Calculated properties

Crystal  Symmetry  Case  Theory  Remark  Result
amorphous mixed oxide of indium, gallium and zinc in the atomic proportions 1:2:1  -  Zn atom (neighbours O at 1.94, 2.01 and 2.04 Å; H at 1.67 Å; nearest metal Ga at 2.85 Å; 1.67 Å from the defect) at interstitial H (charge -1; as H on metal; nearest metals Zn at 1.7 Å, Ga at 1.9 Å, Ga at 2.5 Å, Ga at 2.8 Å and Zn at 3.1 Å)  HSE06 ΔSCF on r2SCAN geometries  not checked against measurements; a learned potential made the glass; usually not the lowest form at this charge; includes a lasting rearrangement of the glass; without the cell's charged background, about 0.2 eV higher per unit of positive charge  core-level Zn 2p binding-energy shift (relative to its element's mean in the defect-free film) 0.28 eV
amorphous In-Ga-Zn oxide (In:Ga:Zn = 1:3:2)  -  Zn atom (neighbours O at 1.98, 2.07 and 2.14 Å; H at 1.86 Å; nearest metal Ga at 2.50 Å; 1.41 Å from the defect) at an O vacancy holding one H (charge -1; as H on metal; the missing O was bonded to 1 In, 1 Ga and 2 Zn; nearest metals Zn at 1.4 Å, Ga at 1.6 Å, Zn at 2.3 Å, In at 2.4 Å and Ga at 3.4 Å)  LAK ΔSCF on r2SCAN geometries  not checked against measurements; a learned potential made the glass; it may ionize in a larger cell; metals trap two of the electrons, and in HSE06 such forms are almost never as stable as charge +1; without the cell's charged background, about 0.2 eV higher per unit of positive charge  core-level Zn 2p binding-energy shift (relative to its element's mean in the defect-free film) -0.45 eV
amorphous InGaZnO4  -  Zn atom (neighbours O at 1.92, 2.03 and 2.18 Å; H at 1.67 Å; nearest metal Zn at 3.07 Å; 1.67 Å from the defect) at interstitial H (charge -1; as H on metal; nearest metals Zn at 1.7 Å, Zn at 1.7 Å, In at 2.6 Å, Ga at 3.3 Å and Zn at 3.3 Å)  LAK ΔSCF on r2SCAN geometries  not checked against measurements; a learned potential made the glass; usually not the lowest form at this charge; without the cell's charged background, about 0.2 eV higher per unit of positive charge  core-level Zn 2p binding-energy shift (relative to its element's mean in the defect-free film) 0.06 eV
amorphous mixed oxide of indium, gallium and zinc in the atomic proportions 2:1:3  -  Zn atom (neighbours O at 1.93, 2.09 and 2.12 Å; H at 1.62 Å; nearest metal Zn at 2.94 Å; 1.62 Å from the defect) at an O vacancy holding two H (charge 0; as two H on metals; the missing O was bonded to 1 In, 1 Ga and 2 Zn; nearest metals Ga at 1.9 Å, Zn at 2.1 Å, Zn at 2.1 Å, In at 2.4 Å and Zn at 3.3 Å)  LAK ΔSCF on r2SCAN geometries  not checked against measurements; a learned potential made the glass  core-level Zn 2p binding-energy shift (relative to its element's mean in the defect-free film) 0.69 eV
amorphous In-Ga-Zn oxide (In:Ga:Zn = 2:2:1)  -  Zn atom (with a share of the trapped electrons; neighbours O at 2.02, 2.09 and 2.22 Å; nearest metal Zn at 2.50 Å; 5.04 Å from the defect) at interstitial H (charge -1; as a hydroxyl; nearest metals Ga at 2.4 Å, Zn at 2.6 Å, Zn at 2.6 Å, In at 2.8 Å and Ga at 2.9 Å)  HSE06 ΔSCF on r2SCAN geometries  not checked against measurements; a learned potential made the glass; it may ionize in a larger cell; metals trap two of the electrons, and in HSE06 such forms are almost never as stable as charge +1; without the cell's charged background, about 0.2 eV higher per unit of positive charge  core-level Zn 2p binding-energy shift (relative to its element's mean in the defect-free film) -0.32 eV
amorphous In-Ga-Zn oxide (In:Ga:Zn = 2:1:2)  -  Zn atom (with a share of the trapped electrons; neighbours O at 2.01 and 2.02 Å; nearest metal In at 2.87 Å; 1.52 Å from the defect) at an O vacancy (charge 0; the missing O was bonded to 2 In, 1 Ga and 1 Zn; nearest metals Zn at 1.5 Å, In at 1.9 Å, Ga at 2.5 Å, In at 2.6 Å and Zn at 3.1 Å)  HSE06 ΔSCF on r2SCAN geometries  not checked against measurements; a learned potential made the glass  core-level Zn 2p binding-energy shift (relative to its element's mean in the defect-free film) 0.32 eV
indium zinc oxide (amorphous, 1 In per 3 Zn)  -  metal atom (of those within 4 Å) whose 1s level changes most at an O vacancy (charge +2)  r2SCAN ΔSCF  not checked against measurements; a learned potential made the glass; without the cell's charged background, about 0.2 eV higher per unit of positive charge; some sites include a lasting rearrangement of the glass  core-level Zn 2p binding-energy shift (relative to its element's mean in the defect-free film, mean over 15 sites where that is Zn) 0.40 eV; core-level Zn 2p binding-energy shift (relative to its element's mean in the defect-free film, lowest of 15 sites where that is Zn) 0.01 eV; core-level Zn 2p binding-energy shift (relative to its element's mean in the defect-free film, highest of 15 sites where that is Zn) 0.65 eV; core-level Zn 2p binding-energy shift (relative to its element's mean in the defect-free film, mean over the 7 sites where it's bonded to 3 O) 0.53 eV; core-level Zn 2p binding-energy shift (relative to its element's mean in the defect-free film, mean over the 8 sites where it's bonded to 4 O) 0.29 eV
amorphous In-Ga-Zn oxide (In:Ga:Zn = 1:1:2)  -  Zn atom (neighbours O at 1.92, 1.94, 2.00 and 2.05 Å; nearest metal Zn at 2.90 Å), defect-free, quenched sample 6  LAK ΔSCF on r2SCAN geometries  not checked against measurements; a learned potential made the glass  core-level Zn 2p binding-energy shift (relative to its element's mean in the defect-free film) 0.09 eV
SiO2 on InGaZnO4 (both amorphous, model 2)  -  Zn atom (bonded to 3 O at 1.86 to 1.91 Å; 0.9 Å into the amorphous InGaZnO4 from the interface) in a stack  PBEsol ΔSCF on HSE06 geometries  atoms' shifts narrowly missed their lab check; one small model of the interface  core-level Zn 2p binding-energy shift (relative to the mean line inside the amorphous InGaZnO4) 1.22 eV; initial-state part of the Zn 2p shift (relative to the mean line inside the amorphous InGaZnO4) 1.04 eV; final-state (screening) part of the Zn 2p shift (relative to the mean line inside the amorphous InGaZnO4) 0.18 eV
gallium zinc oxide (amorphous, 1 Ga per 5 Zn)  -  Zn atom (with a share of the trapped electrons; neighbours O at 1.95, 1.98 and 2.37 Å; nearest metal Zn at 2.41 Å; 2.38 Å from the defect) at interstitial H (charge -1; as a hydroxyl; nearest metals Zn at 2.4 Å, Zn at 2.4 Å, Zn at 2.6 Å, Zn at 2.6 Å and Zn at 2.7 Å)  HSE06 ΔSCF on r2SCAN geometries  not checked against measurements; a learned potential made the glass; metals trap two of the electrons, and in HSE06 such forms are almost never as stable as charge +1; includes a lasting rearrangement of the glass; without the cell's charged background, about 0.2 eV higher per unit of positive charge  core-level Zn 2p binding-energy shift (relative to its element's mean in the defect-free film) -0.21 eV
amorphous mixed oxide of indium, gallium and zinc in the atomic proportions 4:2:3  -  Zn atom (neighbours O at 1.89, 1.96, 1.99 and 2.03 Å; nearest metal Zn at 2.94 Å), quenched structure 6, no defects  r2SCAN ΔSCF  not checked against measurements; a learned potential made the glass  core-level Zn 2p binding-energy shift (relative to its element's mean in the defect-free film) -0.29 eV
amorphous mixed oxide of indium, gallium and zinc in the atomic proportions 1:1:4  -  Zn atom (neighbours O at 1.85, 1.89 and 1.92 Å; nearest metal Zn at 2.77 Å; 2.44 Å from the defect) at an O vacancy (charge +2; the missing O was bonded to 1 In and 3 Zn; nearest metals Zn at 2.4 Å, Zn at 2.4 Å, Zn at 2.4 Å, In at 2.6 Å and Zn at 3.1 Å)  LAK ΔSCF on r2SCAN geometries  not checked against measurements; a learned potential made the glass; includes a lasting rearrangement of the glass; without the cell's charged background, about 0.2 eV higher per unit of positive charge  core-level Zn 2p binding-energy shift (relative to its element's mean in the defect-free film) 0.61 eV
indium zinc oxide (amorphous, 1 In per 2 Zn)  -  metal with a share of the trapped electrons at interstitial H (charge -1; with two electrons trapped on metals)  HSE06 ΔSCF on r2SCAN geometries  not checked against measurements; a learned potential made the glass; without the cell's charged background, about 0.2 eV higher per unit of positive charge; most sites may ionize in a larger cell; most sites are probably less stable than at charge +1  core-level Zn 2p binding-energy shift (relative to its element's mean in the defect-free film, mean over 4 sites where that is Zn) 0.07 eV; core-level Zn 2p binding-energy shift (relative to its element's mean in the defect-free film, lowest of 4 sites where that is Zn) -0.13 eV; core-level Zn 2p binding-energy shift (relative to its element's mean in the defect-free film, highest of 4 sites where that is Zn) 0.48 eV
amorphous mixed oxide of indium, gallium and zinc in the atomic proportions 3:1:1  -  Zn atom (neighbours O at 1.95, 1.99 and 2.03 Å; H at 1.63 Å; nearest metal Zn at 2.79 Å; 1.63 Å from the defect) at interstitial H (charge -1; as H on metal; nearest metals Zn at 1.6 Å, Zn at 1.7 Å, In at 2.6 Å, In at 2.7 Å and In at 3.5 Å)  HSE06 ΔSCF on r2SCAN geometries  not checked against measurements; a learned potential made the glass; usually not the lowest form at this charge; includes a lasting rearrangement of the glass; without the cell's charged background, about 0.2 eV higher per unit of positive charge  core-level Zn 2p binding-energy shift (relative to its element's mean in the defect-free film) -0.21 eV
wurtzite ZnO  P6_3mc, hexagonal  fluorine–copper defect pair (F_O–Cu_Zn), charge 0, atom: Zn with 3 O at 1.93 to 1.94 Å and 1 F at 2.08 Å, 2.1 Å from the defect  PBEsol ΔSCF on r2SCAN geometries  such values missed their lab check, which had only other elements  core-level Zn 2p binding-energy shift (relative to the perfect crystal) 0.42 eV
amorphous mixed oxide of indium, gallium and zinc in the atomic proportions 1:3:6  -  Zn atom (neighbours O at 1.96, 2.00 and 2.12 Å; H at 1.57 Å; nearest metal Zn at 2.73 Å; 1.57 Å from the defect) at an O vacancy holding two H (charge 0; as two H on metals; the missing O was bonded to 1 Ga and 3 Zn; nearest metals Zn at 2.0 Å, Zn at 2.1 Å, Ga at 2.6 Å, Zn at 2.8 Å and Zn at 3.3 Å)  HSE06 ΔSCF on r2SCAN geometries  not checked against measurements; a learned potential made the glass  core-level Zn 2p binding-energy shift (relative to its element's mean in the defect-free film) 0.76 eV
amorphous mixed oxide of indium, gallium and zinc in the atomic proportions 3:1:2  -  Zn atom (neighbours O at 1.90, 1.99 and 2.09 Å; H at 1.65 Å; nearest metal Zn at 2.77 Å; 1.65 Å from the defect) at an O vacancy holding one H (charge +1; as H on metal; the missing O was bonded to 1 In, 1 Ga and 2 Zn; nearest metals Zn at 2.0 Å, Zn at 2.0 Å, In at 2.5 Å, Ga at 2.9 Å and Ga at 3.2 Å)  LAK ΔSCF on r2SCAN geometries  not checked against measurements; a learned potential made the glass; without the cell's charged background, about 0.2 eV higher per unit of positive charge  core-level Zn 2p binding-energy shift (relative to its element's mean in the defect-free film) 0.18 eV
amorphous mixed oxide of indium, gallium and zinc in the atomic proportions 5:1:3  -  Zn atom (neighbours O at 1.94, 1.94, 1.96 and 2.04 Å; nearest metal Zn at 2.97 Å), quenched structure 2, no defects  LAK ΔSCF on r2SCAN geometries  not checked against measurements; a learned potential made the glass  core-level Zn 2p binding-energy shift (relative to its element's mean in the defect-free film) -0.20 eV
amorphous Ga-Zn oxide (Ga:Zn = 5:1)  -  Zn atom (neighbours O at 1.94, 2.01, 2.06, 2.10 and 2.22 Å; nearest metal Zn at 2.79 Å; 2.58 Å from the defect) at interstitial H (charge +1; as a hydroxyl; nearest metals Ga at 2.5 Å, Zn at 2.6 Å, Ga at 2.8 Å, Ga at 3.4 Å and Zn at 3.5 Å)  HSE06 ΔSCF on r2SCAN geometries  not checked against measurements; a learned potential made the glass; includes a lasting rearrangement of the glass; without the cell's charged background, about 0.2 eV higher per unit of positive charge  core-level Zn 2p binding-energy shift (relative to its element's mean in the defect-free film) -0.21 eV
amorphous mixed oxide of indium, gallium and zinc in the atomic proportions 1:4:1  -  Zn atom (neighbours O at 1.95, 2.02, 2.03, 2.10 and 2.33 Å; nearest metal Ga at 2.80 Å), quenched structure 2, no defects  HSE06 ΔSCF on r2SCAN geometries  not checked against measurements; a learned potential made the glass  core-level Zn 2p binding-energy shift (relative to its element's mean in the defect-free film) 0.08 eV
indium zinc oxide (amorphous, 1 In per 5 Zn)  -  Zn atom (neighbours O at 1.92, 1.97, 1.99 and 2.02 Å; nearest metal Zn at 2.71 Å; 2.52 Å from the defect) at interstitial H (charge +1; as a hydroxyl; nearest metals Zn at 2.4 Å, Zn at 2.4 Å, Zn at 2.4 Å, Zn at 2.5 Å and Zn at 2.5 Å)  LAK ΔSCF on r2SCAN geometries  not checked against measurements; a learned potential made the glass; without the cell's charged background, about 0.2 eV higher per unit of positive charge  core-level Zn 2p binding-energy shift (relative to its element's mean in the defect-free film) 0.02 eV
amorphous mixed oxide of indium, gallium and zinc in the atomic proportions 5:1:6  -  Zn atom (neighbours O at 1.91, 1.94 and 2.01 Å; H at 1.68 Å; nearest metal Zn at 2.91 Å; 1.68 Å from the defect) at interstitial H (charge -1; as H on metal; nearest metals Zn at 1.7 Å, In at 2.0 Å, In at 2.8 Å, In at 3.0 Å and Zn at 3.1 Å)  r2SCAN ΔSCF  not checked against measurements; a learned potential made the glass; usually not the lowest form at this charge; without the cell's charged background, about 0.2 eV higher per unit of positive charge  core-level Zn 2p binding-energy shift (relative to its element's mean in the defect-free film) -0.05 eV
non-crystalline Al2O3 layer over a non-crystalline In3GaZn2O8 underlayer  -  Zn atom (bonded to 4 O at 1.93 to 2.01 Å; 7.3 Å into the amorphous In3GaZn2O8 from the interface) in a stack  HSE06 ΔSCF  atoms' shifts narrowly missed their lab check; one small model of the interface  core-level Zn 2p binding-energy shift (relative to the mean line inside the amorphous In3GaZn2O8) -0.12 eV